Simulation summary

bare iridium(111), reaction Ru(tmm)(CO)3 → C7H5O3Ru* + H* (by C-H scission; Ru(tmm)(CO)3 = tricarbonyl(trimethylenemethane)ruthenium), slab cell with a surface area of 1.02 nm² by RPBE//r2SCAN+rVV10 (remark: not checked against measurements) -> reaction energy to the adsorbed products, relative to the separated reactants -0.47 eV
hydroxylated anatase TiO2(001), with 4.7 terminal OH per nm², reaction O-TiCl3* + H2O → O-TiCl2(OH)* + HCl (co-reactant's ligand exchange; following O-H* + TiCl4 → O-TiCl3* + HCl; the grafted Ti is bonded to one O and one OH of the surface), 1.28 nm² cell by ωB97M-V//r2SCAN+rVV10 (remark: not checked against measurements; other bonds change too) -> reaction energy after desorption of the gaseous product, relative to the separated reactants -0.19 eV
dissociation of adsorbed SiHN(CH3)2 into adsorbed N(CH3)2 and SiH on the Si-terminated Mo3Si(110) surface by optB88-vdW//rev-vdW-DF2 (remark: not checked against measurements) -> ΔE_rxn (species adsorbed separately) 0.22 eV
elementary step CO* -> C* + O* on the Ni(111) surface by r2SCAN+rVV10//rev-vdW-DF2 (remark: not checked against measurements) -> ΔE_rxn (species adsorbed separately) 1.05 eV
splitting of surface-bound NH into hydrogen and nitrogen adatoms on the (0001) face of ruthenium already carrying 9.8 NH per square nanometer, lateral cell area: 1.02 nm² by rev-vdW-DF2 (remark: not checked against measurements) -> ΔE_rxn (species adsorbed separately) 0.37 eV
the reaction Si2H6* → SiH3SiH2* + H* on Si-terminated hexagonal MoSi2(10-11) by optB88-vdW//rev-vdW-DF2 (remark: not checked against measurements; a bond is so stretched that an adsorbate may be little more than its pieces) -> ΔE_rxn (species adsorbed separately) -0.91 eV
surface step Mo(C6H6)(CO)3* + O* → Mo(C6H6)(CO)2* + CO2* on the (110) face of molybdenum by rev-vdW-DF2 (remark: this method puts whole depositions too far uphill) -> ΔE_rxn (species adsorbed separately) 1.24 eV
β-Si3N4(0001) with mixed NH2 (6.0 per nm²) and NH (6.0 per nm²) termination, reaction N-H* + N-HfCl3* → (N)2HfCl2* + HCl (later ligand exchange; following N-H* + HfCl4 → N-HfCl3* + HCl; the grafted Hf is bonded to one N and three NH2 of the surface), lateral cell area of 1.50 nm² by rev-vdW-DF2//r2SCAN+rVV10 (remark: not checked against measurements) -> energy of reaction to the separated products 1.42 eV, surface reaction energy excluding product desorption 1.02 eV, ΔE_des of the gaseous product 0.39 eV
the reaction CH3OH* → CH3* + OH* on Si-terminated TaSi2(10-12) by RPBE//rev-vdW-DF2 (remark: not checked against measurements) -> ΔE_rxn (species adsorbed separately) -1.46 eV
bare W(110), reaction MoO2Cl2 → MoOCl2* + O* at a full inhibitor layer of acetic acid (bound by AcOH → C2H3O2* + ½ H2; 7.4 per nm²), 1.48 nm² cell by r2SCAN+rVV10 (remark: not checked against measurements; the inhibitors move aside, over an unknown barrier) -> reaction energy to the adsorbed products, relative to the separated reactants 0.53 eV
H-covered Si(001) with 2×1 reconstruction, in which the first atom is dimerized with one Sb atom, reaction H* + H* → H2(g) (recombinative desorption) at neighbouring atoms of two dimers in one row (Si-H and Si-H), no hydrogen adsorbed on antimony, 2.36 nm^2 supercell by r2SCAN+rVV10 (remark: not checked against measurements) -> energy of reaction to the separated products 2.32 eV, surface reaction energy excluding product desorption 2.28 eV, ΔE_des of the gaseous product 0.04 eV
surface step CCHCHCHCCH2CH2CO* + O* → CCHCHCHCCHCH2CO* + OH* on the (111) face of rhodium by RPBE//rev-vdW-DF2 (remark: not checked against measurements) -> ΔE_rxn (species adsorbed separately) 0.43 eV
the reaction Si3H8* + I* → SiH3SiH2SiH2* + HI* on Si-terminated ZrSi2(021) (axes c < a < b) by optB88-vdW//rev-vdW-DF2 (remark: not checked against measurements; a pose with a barely broken bond is lower) -> ΔE_rxn (species adsorbed separately) 0.60 eV
methyl-functionalized amorphous SiO2 (model of SiOCH) with 2.8 Si-CH3/nm² and 1.4 OH/nm², reaction Ru(tmm)(CO)3 → Ru(tmm)(CO)2* + CO (Ru(tmm)(CO)3 = tricarbonyl(trimethylenemethane)ruthenium) at a full inhibitor layer of bis(dimethylamino)dimethylsilane (bound by SiMe2(NMe2)2 + H* → SiC4H12N* + C2H7N; 0.7 per nm²), slab cell with a surface area of 1.45 nm² by rev-vdW-DF2//r2SCAN+rVV10 (remark: not checked against measurements; one patch of a glass that a learned potential made; the slab may have a lower form) -> overall energy change of reaction from isolated reactants to isolated products 1.48 eV
CH2C(ads) → CHC(ads) + H(ads) on HfN(100) with mixed Hf/N termination by optB88-vdW//rev-vdW-DF2 (remark: not checked against measurements; the program warned about an electronic state) -> ΔE_rxn (species adsorbed separately) -0.42 eV
reaction (Cp)* → CHCHCHCHCH* on Al-terminated θ-CuAl2(001) by r2SCAN+rVV10//rev-vdW-DF2 (remark: not checked against measurements) -> ΔE_rxn (species adsorbed separately) -0.14 eV